Calculated properties

| Crystal | Space group | System | Functional | Remark | Result |
|---|---|---|---|---|---|
| clean Ir(111) surface | - | band of the bend of CH bonded to two C and Co (mixed with the C-C stretch of CH bonded to two C and Co; the 3rd highest in wavenumber of 6 such; 2 modes per cell) at the reacting site after the step CoCp(CO)2 → Co(C5H5)(CO)* + CO*, 1.0 nm² cell | rev-vdW-DF2 | such values missed their lab check in r2SCAN+rVV10; the product may have lower forms | harmonic wavenumber (intensity-weighted mean) 1038 cm-1 |
| Co(acac)2 adsorbed on Si-terminated CoSi2(111) precovered with 6.1 Co per nm² | - | 1.49 nm² cell, acac: acetylacetonate | rev-vdW-DF2 | this method missed its lab check on clean surfaces | adsorption energy (negative if bound) -3.21 eV; change in adsorption energy from the clean surface (positive if weaker) -1.23 eV |
| rearranged, initially bare monoclinic ZrO2(001) surface in which 0.9 O atoms per nm² have each been replaced by 2 Br | - | 1.07 nm² cell | r2SCAN+rVV10 | from a provisional projection | mean Br-Zr ICOHP (added Br bonded to 2 Zr) -2.80 eV; mean Br-Zr bond order ICOBI (added Br bonded to 2 Zr) 0.47 |
| clean Al(110) surface after addition of 13.3 F/nm² | - | recoil ejection of F from the surface, kick along the outward normal to the F atom, which has 1 F-Al bond to the surface and is outermost, 0.90 nm² cell at 0 K, one trajectory after a recoil of 9.392 eV | r2SCAN molecular dynamics | - | kinetic energy of the F along the normal (at 59.7 fs) 1.72 eV |
| Langmuir–Hinshelwood step MoI4* + Zn* → MoI3* + ZnI* on the (110) surface of Mo precovered with 14.3 Zn per nm² | - | 1.12 nm² cell | harmonic transition-state theory on rev-vdW-DF2 | this method missed its lab check on clean surfaces' barriers; the path's real top is probably higher; only an estimate, as no saddle converged; may be too fast, as any rise to the separated fragments isn't counted | log10 of the forward rate constant in s⁻¹ (200 °C, per site at unit coverages) 8.7; log10 of the forward rate constant in s⁻¹ (300 °C, per site at unit coverages) 9.4; log10 of the forward rate constant in s⁻¹ (400 °C, per site at unit coverages) 9.8 |
| clean (110) face of GaAs | - | reaction CCl4(g) → CCl3* + Cl* (dissociative adsorption; CCl3 goes to the As atom and Cl to the Ga atom) at two top atoms that face each other across a trough (bare Ga and bare As), 1.35 nm² cell | transition-state theory on r2SCAN+rVV10 | this method missed its lab check on barriers; its electronic state is in doubt; the path was followed in a higher electronic state | log10 of the rate of crossing the barrier in s⁻¹ (from the gas at 1 Torr, per free site, 400 °C) 2.4; log10 of the rate of crossing the barrier in s⁻¹ (from the gas at 1 Torr, per free site, 550 °C) 2.5; log10 of the rate of crossing the barrier in s⁻¹ (from the gas at 1 Torr, per free site, 700 °C) 2.6; log10 of the rate constant of crossing the barrier in s⁻¹ (from the adsorbed state, 400 °C) 9.9; log10 of the rate constant of crossing the barrier in s⁻¹ (from the adsorbed state, 550 °C) 10.5; log10 of the rate constant of crossing the barrier in s⁻¹ (from the adsorbed state, 700 °C) 10.8 |
| bare C54-TiSi2(001) | - | surface Ti atom (bonded to 8 Si, and to C of the adsorbate; 0.1 Å above the adsorbate-free surface's top heavy atom) beside intact adsorbed BMe3, coverage 0.64 per nm² | RPBE ΔSCF on r2SCAN+rVV10 geometries | its lab check passed, but had no case like this; the thin slab distorts; the surface is metastable, as it has a lower form; its calibration, in a metal, may not carry over; a bond of the surface opens | core-level Ti 2p3/2 binding energy (from the Fermi level, calibrated to one measured line) 454.11 eV |
| bare WC(0001), ending in W | - | ordered monolayer of the amine C4H11N (R-NH2 → RNH2*, R = butyl) | BEEF-vdW on rev-vdW-DF2 geometries | this kind of calculation missed its lab check | packing density with the lowest energy per molecule (out of 3.9, 4.55 and 5.47) 3.90 molecules/nm² |
| near-interface V_O–F complex for SiO2 on Si0.75Ge0.25(110) pseudomorphically strained to Si | - | 0.3 Å into the amorphous SiO2 from interface 1 | HISS | one site in one model; not checked against measurements | binding energy (positive if bound) relative to a free F atom (charge 0 before and after) 3.93 eV; binding energy (positive if bound) relative to a free F atom (Fermi level at the VBM of Si0.75Ge0.25) 4.82 eV; binding energy (positive if bound) relative to a free F atom (Fermi level at mid-gap of Si0.75Ge0.25) 4.24 eV; binding energy (positive if bound) relative to a free F atom (Fermi level at the CBM of Si0.75Ge0.25) 4.07 eV |
| alpha-Al2O3 | R-3c | vacancy of O next to a vacancy of O, net spin 0 μB at charge +2 and 1 μB at charge +1 | DFT-HSE06 | - | mass-weighted displacement ΔQ between the charge states (+2/+1) 1.45 amu^½ Å; largest displacement of an atom between the charge states (+2/+1) 0.13 Å |
| HfO2 with an interfacial layer of SiO2 on Si0.75Ge0.25(001) strained to match silicon | - | O atom (bonded to 2 Si at 1.61 to 1.64 Å with an angle of 158°; 2.2 Å from the defect's centre; at the Si0.75Ge0.25/SiO2 interface at the channel's lower face) at a Si dangling bond (backed by two Ge and one O) with added S (charge -1; 0.9 Å into the amorphous SiO2 from the Si0.75Ge0.25/SiO2 interface at the channel's lower face) in a stack | PBEsol ΔSCF on HSE06 geometries | atoms' shifts narrowly missed their lab check; one small model of the interface; the alloy is an ordered stand-in | core-level O 1s binding-energy shift (relative to the mean line inside the amorphous SiO2 on the channel's upper face without the defect) -1.63 eV; initial-state part of the O 1s shift (relative to the mean line inside the amorphous SiO2 on the channel's upper face without the defect) -0.59 eV; final-state (screening) part of the O 1s shift (relative to the mean line inside the amorphous SiO2 on the channel's upper face without the defect) -1.04 eV |
| Mo substituting for Si at the coherent interface of C54 TiSi2(001) with O-terminated α-quartz SiO2(0001) | - | one solute atom per 0.59 nm², matched at 1:1 surface cells, rotated by 0.1°, SiO2 strained by -2.9% and -3.4%, with a the shortest axis and c the longest | RPBE | not checked against measurements; an idealized interface, with no sites tried inside the SiO2 | segregation energy from a substitutional site in bulk TiSi2 (negative if bound) (most stable site) -1.30 eV |
| thermal ALD of Ru on Ru(0001) from Ru(Me-amd)2(CO)2, then HCHO | - | doses: 10 Pa for 2 s then 100 Pa for 10 s, with 5 s purges, Me-amd: N,N'-dimethylacetamidinate | a mean-field microkinetic model on rev-vdW-DF2 (worse than guessing on published processes) | this model missed its lab check; the precursor already loosens a ligand as it lands; the model has no sink for the precursor's carbon, so any that stays limits growth; by-products leave only because the model's crowding weakens their binding; self-limited growth, with solid C favoured | net Ru growth per cycle (300 °C) 0.37 atoms/nm²; net Ru growth per cycle (400 °C) 1.0 atoms/nm² |
| layered hexagonal (held flat) GaN with Lu on 33.3% of the cation sites | - | clamped to the wurtzite phase's (0001) plane at -3% biaxial strain, one quasi-random Ga32Lu16N48 cell | r2SCAN+rVV10 | - | effective coordination number of Ga 3.2; mean bond length of Ga 1.877 Å; effective coordination number of Lu 4.1; mean bond length of Lu 2.167 Å; effective coordination number of N 3.0; mean bond length of N 1.931 Å |
| o-hafnium dioxide | #29 | nearest-neighbor Ta(Hf)–Zr(Hf) pair, charge -1, spin 1, about C1 symmetry, nucleus: Ta with 7 O at 2.12 to 2.30 Å, part of the defect and with the most spin | r2SCAN on HSE06 geometries | transition-metal guests' couplings missed their lab check; the electron may be partly the host's own; the orbital term is left out, and may be large; the isotropic part lacks core polarization; in a test radical the isotropic part was over 25% off the all-electron value | axial ¹⁸¹Ta hyperfine coupling b (A∥ = a + 2b) 12.7 MHz |
| entrance-channel complex of the gas-phase Hf(OH)2Cl2 + H2O → Hf(OH)3Cl + HCl protolysis | - | singlet | ωB97M-V//ωB97X-D3(BJ) | not checked against measurements | enthalpy at 298 K relative to the separated reactants -62.5 kJ/mol |
| amorphous indium-zinc oxide (5:1 In:Zn) | - | O atom (bonded to 4 In; 2.85 Å from the defect) at interstitial H (charge +1; as a hydroxyl; nearest metals In at 2.6 Å, In at 2.6 Å, In at 2.6 Å, In at 2.8 Å and Zn at 2.8 Å) | LAK on r2SCAN geometries | such values missed their lab check; a learned potential made the glass; includes a lasting rearrangement of the glass | quadrupole coupling C_Q of ¹⁷O -2.39 MHz |
| ferroelectric lithium tantalate | - | Ni(Li), with the pure elements as reservoirs | r2SCAN with HSE06 band edges | not checked against measurements | formation energy with Fermi level in mid gap 1.97 eV; most stable charge with Fermi level in mid gap 1 e |
| cubic SrTiO3 | Pm-3m | interstitial Au | DD-RSH-CAM | a lower state may be missing; spin-orbit coupling matters here, and is left out; less sure for a partly filled d or f shell; this method missed its lab check | transition level above valence band (+3/+1) 2.60 eV; transition level below conduction band (+3/+1) 1.67 eV |
| AlN(0001) with 8.0 × 10¹⁴ HCl/cm² adsorbed on an initial termination of 75% Al–NH2 and 25% Al–NH3 | - | removal of one surface atom as AlCl3(g), 1.00 nm² cell | rev-vdW-DF2//r2SCAN+rVV10 | not checked against measurements; an upper bound; the polar slab has an unscreened field | removal energy (at the easiest site found, with any ligands taken from the surface) 6.28 eV |
| gas-phase dissociative electron attachment e⁻ + SeH(NEt2) → Se(NEt2) + H⁻ | - | - | CCSD(T)//ωB97X-D3(BJ) | not checked against measurements | thermochemical threshold energy at 0 K 2.01 eV |
| (0001)-oriented β-Si3N4 with surface concentrations of 6.0 × 10¹⁴ NH2/cm² and 6.0 × 10¹⁴ NH/cm² | - | Si atom (in a molecule with no bond to the surface; bonded to 4 O) of intact adsorbed Si(OEt)4, coverage 0.67 per nm² | r2SCAN ΔSCF on r2SCAN+rVV10 geometries | its lab check passed, but had no case like this | core-level Si 2p3/2 binding energy (from the vacuum level of the adsorbate-free surface, calibrated to one measured line) 106.90 eV; core-level Si 2p3/2 binding-energy shift (relative to the substrate's own line) 2.23 eV; initial-state part of the Si 2p3/2 shift (relative to the substrate's own line) 1.26 eV; final-state (screening) part of the Si 2p3/2 shift (relative to the substrate's own line) 0.97 eV |
| cubic diamond (carbon) | - | Se(C), net spin 0 μB at charge 0 and 1 μB at charge -1, in a metastable form at charge 0 | DFT-r2SCAN | one charge would lose its carrier to a band; from an extrapolated curve; such barriers missed their lab check, and real ones can be far lower | Marcus capture barrier (electron capture at charge 0) 0.21 eV |
| amorphous In-Ga oxide (In:Ga = 1:2) | - | O atom (neighbours Ga at 1.86 Å (which has 4 O), Ga at 1.88 Å (5 O), In at 2.10 Å (5 O)), defect-free, quenched sample 1, 1 eV broadening, energy scale calibrated to ZnO's measured peak | r2SCAN with half a core hole | not checked against measurements; a learned potential made the glass | peak cross-section of the O K-edge absorption (1st of 3 peaks) 1.00 Mb; peak cross-section of the O K-edge absorption (2nd of 3 peaks) 1.09 Mb; peak cross-section of the O K-edge absorption (3rd of 3 peaks) 0.78 Mb |